First-principles data

r2SCAN run on CsF4Mn [P4/n, no. 85], neutral Mn monovacancy, 24-atom cell, from the pure elements (remark: doubtful: the cell, or its vacuum, may be too small for this result) finished: defect formation energy = 8.7 eV
r2SCAN run on Mg2Sn2Sr [P4/nmm, no. 129], neutral Mg monovacancy (4-fold site), 30-atom cell, from the pure elements finished: defect formation energy = 1.7 eV
HSE06 run on La4Pt3Zn [Pmm2, no. 25], neutral La monovacancy (next to 3 Pt and 4 Zn), 32-atom cell, from the pure elements (remark: doubtful: it includes the strain energy of another functional's geometry) finished: defect formation energy = 2.5 eV
r2SCAN run on AsBr6Cs2Na [Fm-3m, no. 225], neutral Cs monovacancy, 30-atom cell, from the pure elements finished: defect formation energy = 5.4 eV
r2SCAN run on C2Fe4GaZn [P-6m2, no. 187], neutral Fe-on-Zn antisite defect, 32-atom cell, from the pure elements (remark: doubtful: it includes the strain energy of another functional's geometry) finished: defect formation energy = 0.3 eV
PET-OMat-S (machine-learned potential) run on Pt3AuAs8 [R-3], neutral As vacancy (next to 1 As and 3 Pt), 24-atom cell, from the pure elements finished: defect formation energy = 2.5 eV
r2SCAN run on ZrTiGe2O8 [Cm], neutral H interstitial, 36-atom cell, from the pure elements finished: defect formation energy = 0.7 eV
PBEsol run on As4PSe3Y8 [R-3m, no. 166], neutral As monovacancy (site 2 of 2), 32-atom cell, from the pure elements finished: defect formation energy = 3.8 eV
HSE06 run on Mg14InBi [P-6m2], neutral Mg vacancy (next to 12 Mg), 48-atom cell, from the pure elements (remark: doubtful: it includes the strain energy of another functional's geometry) finished: defect formation energy = 0.8 eV
HSE06 run on ordered ScP0.5As0.5 [P4/mmm, no. 123], neutral Li interstitial, 32-atom cell, from the pure elements (remark: doubtful: it includes the strain energy of another functional's geometry) finished: defect formation energy = 0.6 eV
rVV10 run on Ge5Nb4Pt5 [P1, no. 1], neutral Ge monovacancy (4-fold site), 28-atom cell, from the pure elements (remark: doubtful: it includes the strain energy of another functional's geometry) finished: defect formation energy = 3.5 eV
r2SCAN run on SnTiZr2 [P4/mmm, no. 123], neutral Ti monovacancy, 32-atom cell, from the pure elements finished: defect formation energy = 1.3 eV
SCAN+rVV10 run on ordered MgGa4.5Al0.5 [P4/mmm, no. 123], neutral Ga monovacancy (site 1 of 4), 24-atom cell, from the pure elements (remark: doubtful: it includes the strain energy of another functional's geometry) finished: defect formation energy = 0.2 eV
MACE-MPA-0 (machine-learned potential) run on Ba7Bi3O2 [I4/mmm, no. 139], neutral O monovacancy, 24-atom cell, from the pure elements finished: defect formation energy = 5.9 eV
r²SCAN+SOC run on TiTa2NbMo4 [R-3m], neutral Ti-on-Ta antisite, 32-atom cell, from the pure elements finished: defect formation energy = 0.4 eV
r2SCAN run on Ba3O9ScTi2 [P-3m1, no. 164], neutral N interstitial, 30-atom cell, from the pure elements finished: defect formation energy = 1.7 eV